Simulation summary

| formula | case | theory | remark | C_Q(⁷¹Ga) [MHz] |
|---|---|---|---|---|
| non-crystalline InGaZnO₄ | Ga atom (bonded to 4 O; 3.55 Å from the defect) at an O vacancy (charge 0; the missing O was bonded to 3 In and 1 Zn; nearest metals In at 1.7 Å, Zn at 1.7 Å, In at 2.3 Å, In at 2.6 Å and Ga at 3.6 Å) | HSE06 on r2SCAN geometries | such values missed their lab check; a learned potential made the glass; the sign means little, as η is near 1 | 13.8 |